Calculated properties

crystal, symmetry, case, method, remark, result
monoclinic HfO2, P21/c, "Sc on Hf's site next to a vacancy of O, on the O site with 3 Hf neighbours at a mean 2.08 Å, net spin 1 μB at charge 0 and 0 μB at charge -1, in a metastable form at charge -1", r2SCAN, "the host also self-traps holes; such barriers missed their lab check, and real ones can be far lower", classical hole capture barrier at charge -1 from the configuration coordinate diagram 2.28 eV; Marcus barrier for hole capture in charge state -1 2.44 eV
bixbyite indium oxide, -, "sodium atom occupying an indium lattice site, In site with O coordination number 6 and average bond distance 2.18 Å, supercell moment 1 μB for charge -1, 0 μB for charge -2", r2SCAN, "one charge is never the lowest (negative U); such barriers missed their lab check, and real ones can be far lower", "classical e⁻ capture barrier (CCD curve crossing, q_initial = -1) 0.33 eV"
ordered Hf0.5Zr0.5O2, "Pc, monoclinic", "yttrium atom occupying a zirconium lattice site complexed with hydrogen at an interstitial site, spin magnetic moments of 1 and 0 μB in charge states +1 and 0, respectively, metastable in charge state 0", HISS, "the same atoms are lower as another defect; the carrier changes its orbital on the way; the host also self-traps holes; from an extrapolated curve; such barriers missed their lab check, and real ones can be far lower", classical hole capture barrier at charge 0 from the configuration coordinate diagram 0.03 eV
4H-silicon carbide, "P63mc, hexagonal", "gallium atom occupying a silicon lattice site complexed with a vacancy on the silicon sublattice, at two h-type Si lattice sites, spin moment 1 μB in the 0 charge state and 2 μB in the -1 charge state, the -1 state being metastable rather than the lowest-energy form", DD-r²SCAN, "the same atoms are lower as another defect; may be a broken-symmetry spin state; the spin is unsure; the pair isn't bound at some charges; such barriers missed their lab check, and real ones can be far lower", classical hole capture barrier at charge -1 from the configuration coordinate diagram 0.32 eV; Marcus barrier for hole capture in charge state -1 0.19 eV
diamond cubic Si, Fd-3m, "Bi on Si's site next to S on Si's site, net spin 0 μB at charge +1 and 1 μB at charge 0", HISS, "it has rearranged away from the named sites; from an extrapolated curve; such barriers missed their lab check, and real ones can be far lower", "classical e⁻ capture barrier (CCD curve crossing, q_initial = +1) 0.03 eV"
alpha-alumina, "R-3c, rhombohedral", "yttrium atom occupying an aluminum lattice site complexed with a vacancy on the oxygen sublattice, net spin moment: 1 μB for charge +1, 0 μB for charge 0", HSE06, "such barriers missed their lab check, and real ones can be far lower", "classical e⁻ capture barrier (CCD curve crossing, q_initial = +1) 1.16 eV; Marcus barrier height for electron trapping at the defect with charge +1 0.98 eV; classical hole capture barrier at charge 0 from the configuration coordinate diagram 1.48 eV; Marcus barrier for hole capture in charge state 0 1.42 eV"
monoclinic zirconia, -, "carbon atom occupying an oxygen lattice site, O site with Zr coordination number 4 and average bond distance 2.21 Å, supercell moment 1 μB for charge -1, 0 μB for charge -2", HISS, "one charge is never the lowest (negative U); the host also self-traps holes; from an extrapolated curve; such barriers missed their lab check, and real ones can be far lower", classical hole capture barrier at charge -2 from the configuration coordinate diagram 1.76 eV
wurtzite zinc oxide, -, "silver atom occupying a zinc lattice site complexed with a vacancy on the zinc sublattice, net spin moment: 1 μB for charge -2, 0 μB for charge -3", r2SCAN, "the pair isn't bound at some charges; one charge would lose its carrier to a band; from an extrapolated curve; such barriers missed their lab check, and real ones can be far lower", classical hole capture barrier at charge -3 from the configuration coordinate diagram 0.67 eV